{"formula": "(100) Pb2Se5 surface", "sg": "P1", "case": "terminated by 2 Se over Se, from the bulk band edges", "xc": "HSE06", "E_vac − E_VBM [eV]": 5.47}
{"formula": "(010) Ca3Ge2P4 surface", "sg": "P21/c", "case": "terminated by Ca2P over P, from the bulk band edges", "xc": "r2SCAN", "E_vac − E_VBM [eV]": 4.42}
{"formula": "K2IrF6", "sg": "P-3m1", "case": "(10-10) surface, ending in KF over 2 F, from the bulk band edges", "xc": "r2SCAN", "E_vac − E_VBM [eV]": 5.09}
{"formula": "LaMoO4", "sg": "C2/c", "case": "(110) surface, ending in La over O, from the bulk band edges", "xc": "HSE06", "E_vac − E_VBM [eV]": 3.08}
{"formula": "(100) Ag3Sn2Ge3P6 surface", "sg": "I-43m", "case": "terminated by a half layer of Ge over 2 Sn, from the bulk band edges", "xc": "r2SCAN", "E_vac − E_VBM [eV]": 4.60}
{"formula": "Mg3HgSe4", "sg": "P-43m", "case": "(210) surface, ending in half a plane of Mg over Se, Mg (out of MgHg) and Se, from the bulk band edges", "xc": "HSE06", "E_vac − E_VBM [eV]": 6.99}
{"formula": "(010) CaH2P2O7 surface", "sg": "C2/c", "case": "terminated by 2 H over 2 O and 2 O, from the bulk band edges", "xc": "HSE06", "E_vac − E_VBM [eV]": 9.30}
{"formula": "(10-10) Ba3ZnNb2O9 surface", "sg": "P-3m1", "case": "terminated by a half layer of BaZnO over 2 O, from the bulk band edges", "xc": "HSE06", "E_vac − E_VBM [eV]": 5.92}
{"formula": "(110) melilite-type Ca2ZnGe2O7 surface", "case": "terminated by Ca over 2 O, from the bulk band edges", "xc": "r2SCAN", "E_vac − E_VBM [eV]": 6.69}
{"formula": "Rb2Pt(CN)4", "sg": "Imma", "case": "(001) surface, ending in 2 N over half a plane of Rb and 2 C, from the bulk band edges", "xc": "HSE06", "E_vac − E_VBM [eV]": 6.97}
{"formula": "(11-20) ordered Cd0.8Zn0.2Se surface", "sg": "R3m", "case": "terminated by Cd4ZnSe5 over Cd4ZnSe5, from the bulk band edges", "xc": "r2SCAN+rVV10", "E_vac − E_VBM [eV]": 5.92}
{"formula": "(001) Ca2Sb2S5 surface", "sg": "P21/c", "case": "terminated by Sb over S, Sb and S, from the bulk band edges", "xc": "r2SCAN+rVV10", "E_vac − E_VBM [eV]": 5.39}